[PET-OMAD-S (machine-learned potential)] PdAuBi6 (R-3, No. 148), neutral Au_Pd center, 32-site supercell, all Δμ = 0 relative to the elemental phases: formation energy = 0.55 eV
[PBEsol] U2Ir2Sn (P4/mbm, No. 127), neutral v_U center, 30-site supercell, all Δμ = 0 relative to the elemental phases: formation energy = 2.26 eV
[r2SCAN+rVV10] La3ZrSb5 (P6_3/mcm, No. 193), neutral v_La center, 36-site supercell, all Δμ = 0 relative to the elemental phases: formation energy = 4.72 eV
[MACE-MPA-0 (machine-learned potential)] CdZnSn2As4 (I-4), neutral Zn vacancy, 40-atom cell, from the pure elements: formation energy = 1.20 eV
[PBEsol] TiCoNi2Al4 (P4/mmm), neutral Al vacancy, 32-atom cell, from the pure elements: formation energy = 2.21 eV
[r2SCAN] SrMg6Al2 (P4/mmm, No. 123), neutral v_Mg center (site 1 of 3), 72-site supercell, all Δμ = 0 relative to the elemental phases: formation energy = 1.02 eV
[vdW-DF2] Ba2P7Br (P21/m), neutral P vacancy (site 3 of 5), 40-atom cell, from the pure elements (remark: doubtful: it includes the strain energy of another functional's geometry): formation energy = 1.97 eV
[LDA] zinc titanium nitride (ZnTiN2) (I-42d, No. 122), neutral v_Ti center, 40-site supercell, all Δμ = 0 relative to the elemental phases (remark: doubtful: it includes the strain energy of another functional's geometry): formation energy = 11.94 eV
[PBEsol] CeAl2Ge2 (P-3m1, No. 164), neutral v_Ce center, 30-site supercell, all Δμ = 0 relative to the elemental phases (remark: doubtful): formation energy = 2.56 eV
[rVV10] VBr2I (Cmcm, No. 63), neutral Va_Br center, 32-site supercell, all Δμ = 0 relative to the elemental phases: formation energy = 2.32 eV
[r2SCAN] Pt2Pd5Al (Pbam, No. 55), neutral N_i center, 32-site supercell, all Δμ = 0 relative to the elemental phases: formation energy = 1.89 eV
[PET-OMat-S (machine-learned potential)] YbMgSn (P31m, No. 157), neutral v_Sn center (next to 3 Mg and 6 Yb), 27-site supercell, all Δμ = 0 relative to the elemental phases: formation energy = 2.48 eV
[PET-OMat-S (machine-learned potential)] ordered Sc0.875Ga0.125N (C2/m, No. 12), neutral v_Sc center (site 2 of 4), 32-site supercell, all Δμ = 0 relative to the elemental phases: formation energy = 9.01 eV
[AM05] BaPdGe2 (R-3m, No. 166), neutral v_Pd center, 52-site supercell, all Δμ = 0 relative to the elemental phases (remark: doubtful: it includes the strain energy of another functional's geometry): formation energy = 1.87 eV
[LDA] Pb2Bi2S3Po2 (P-3m1, No. 164), neutral Po_i center, 36-site supercell, all Δμ = 0 relative to the elemental phases (remark: doubtful: it includes the strain energy of another functional's geometry): formation energy = 1.99 eV
[r2SCAN] TiZrCN (R3m), neutral Ti vacancy, 28-atom cell, from the pure elements: formation energy = 5.78 eV
[SG4] In4Al2N3P3 (Cm, No. 8), neutral v_In center (next to 3 N and 1 P), 36-site supercell, all Δμ = 0 relative to the elemental phases (remark: doubtful: it includes the strain energy of another functional's geometry): formation energy = 2.74 eV
[MS1] CaLaPt4 (F-43m), neutral Ca vacancy, 24-atom cell, from the pure elements (remark: doubtful: it includes the strain energy of another functional's geometry): formation energy = 1.81 eV
[HSE06] Sc3ZnN (Imma), neutral Sc vacancy (13-fold site), 30-atom cell, from the pure elements (remark: doubtful: it includes the strain energy of another functional's geometry): formation energy = 3.07 eV
[r2SCAN] Zr7Te (Fm-3m, No. 225), neutral v_Te center, supercell size: 32 atoms, chemical potential limit: Zr-rich: formation energy = 3.35 eV
[LDA] La4As2TeS (Imma, No. 74), neutral v_La center (next to 3 As, 1 S and 2 Te), 32-site supercell, all Δμ = 0 relative to the elemental phases: formation energy = 3.62 eV
[PBEsol] Ca5Mg (P-6m2), neutral H interstitial, 24-atom cell, Mg-rich: formation energy = -0.89 eV
[PBEsol] Si5C (Cmc21), neutral C vacancy, 60-atom cell, C-rich: formation energy = 0.10 eV
[r2SCAN+rVV10] ordered TiCl1.5Br1.5 (P-62m, No. 189), neutral v_Br center, 24-site supercell, all Δμ = 0 relative to the elemental phases (remark: doubtful: it includes the strain energy of another functional's geometry): formation energy = 3.30 eV